* PtNiAl₃ (P3m1): PET-OMat-S (machine-learned potential) volume 15.1 Å³ per atom